Compound & Space group & Method & Remark & Mixing enthalpy with respect to R3m InSe and R3m InS [meV per atom] \\
\hline
ordered InSe$_{0.5}$S$_{0.5}$ & R3m & MACE-MPA-0+D3(BJ) (machine-learned potential) & doubtful: the cell and its end members may not have kept one structure & 13.55 \\
In4SeS3 & R3m & DFT-LDA & doubtful: it includes the strain energy of another functional's geometry & 4.892 \\